First-principles data

DFT (PBEsol) run on RhIrP2S2 (P2_1) finished: calculated bandgap = 1.63 eV
r2SCAN meta-GGA run on Co2MnLu2 (Immm) (remark: doubtful) finished: lowest Γ-point phonon frequency excluding acoustic modes (imaginary reported as negative) = 83.57 cm⁻¹
r2SCAN meta-GGA run on tetragonal barium tungstate, (001) in-plane biaxial strain of -3% finished: volume per atom = 16.4 A^3/atom
DFT (PBEsol) run on Cu2BeGeSeS3 (Cm) finished: G_H = 39.21 GPa, VRH Young's modulus = 102.1 GPa, highest zone-center phonon frequency of the computed cell = 549.3 cm⁻¹, mixing energy relative to BeCu2GeS4 and BeCu2GeSe4 in the I-42m structure = 4.183 meV per atom, Hill-averaged Poisson ratio = 0.302, longitudinal sound speed in the polycrystalline material = 5.515 km s⁻¹
DFT (PBEsol) run on Al7P2As2Sb3 (I-4m2) (remark: doubtful) finished: static k value = 12.4
DFT-LDA run on Mn3Ge (Fm-3m) finished: N(E) within ~0.2 eV of E_F = 0.976 states/eV per atom, mean magnitude of the group velocity on the Fermi surface = 2.154 10⁵ m/s, spin polarisation in the vicinity of the Fermi level = 23.65 %, highest spin moment of any atom = 3.088 μB [experiment: Mn3Ge (D0_19, P63/mmc): ordered moment = 2.4 μB (for Mn, 77 K, composition Mn3.4Ge)]
r2SCAN meta-GGA run on SrMgZnGa2 (I-4m2), at 1 GPa finished: cell parameter a = 4.371 angstrom, unit-cell edge length c = 11.25 angstrom, density ρ = 4.896 g/cm^3, nearest-neighbor distance averaged over all atoms = 2.747 angstrom, shortest center-to-vertex distance in the Sr coordination polyhedron = 3.337 angstrom, distance from strontium to the furthest atom in its first coordination sphere = 3.561 angstrom
DFT (PBEsol) run on Ti2NbTaC3 (R3m) finished: lowest Γ-point phonon frequency excluding acoustic modes (imaginary reported as negative) = 85.98 cm⁻¹
BEEF-vdW run on ordered MgTaI0.5Br3.5 (Cm), lattice fixed to that of Mg2V2IBr7 finished: N(E) within ~0.4 eV of E_F = 0.470 states/eV per atom
DFT (PBEsol) run on monoclinic barium bismuthate (C2/m), (001) in-plane biaxial strain of -1% (remark: doubtful: the gap is so narrow that the bands may be crossed or inverted) finished: calculated minimum vertical band gap = 0.928 eV
r2SCANh run on LuAgSSe (R-3m) finished: calculated minimum vertical band gap = 2.522 eV
PET-OMAD-S (machine-learned potential) run on HgBe3Te4 (P-43m) finished: volume per atom = 25.0 A^3/atom
PET-MAD-S 1.6 (machine-learned potential) run on AgCsC2 (P4_2/mmc) finished: formation enthalpy = 0.27 eV atom⁻¹
WC run on Ga2AlP2As (I-4m2) finished: stiffness matrix element C33 = 119.2 GPa, stiffness matrix element C44 = 58.33 GPa, Hill-averaged Poisson ratio = 0.251, theoretical Vickers hardness (H_v, empirical model) = 6.974 GPa, longitudinal sound speed in the polycrystalline material = 5.965 km s⁻¹, transverse sound velocity v_t of the polycrystalline aggregate = 3.439 km s⁻¹
HSE06 hybrid DFT run on ordered Cs0.5Rb0.5CdAs (P-3m1) finished: density ρ = 4.809 g/cm^3, nearest-neighbor distance averaged over all atoms = 3.048 angstrom, cell parameter a = 4.574 angstrom, unit-cell edge length c = 11.30 angstrom, average Rb-site bond length (12 nearest neighbors) = 3.792 angstrom
r2SCAN+SOC run on Zr2MoAu (P4/mmm) finished: N(E) within ~0.2 eV of E_F = 0.755 states/eV per atom, mean magnitude of the group velocity on the Fermi surface = 3.865 10⁵ m/s